r2SCAN+rVV10 run on sphalerite ZnTe, Arᵢ finished: Bader charge of the Ar atom (defect charge 0) = -0.14 e